Calculated properties

We ran r2SCAN on r2SCAN+rVV10 geometries on one H2O molecule in compacted amorphous SiO2 (bottleneck of one cell, ring = 10 Si + 10 O, d(bottleneck center–nearest atom) = 1.91 Å in the unperturbed host, guest–host d_min = 1.69 Å for H···O) (remark: not checked against measurements; the glass is a bond-switching model) and found that its barrier to permeation (highest point of the easiest path through the glass, relative to the free gas) is 0.73 eV and its barrier to diffusion (highest point of the easiest path through the glass, relative to the lowest site) is 1.13 eV.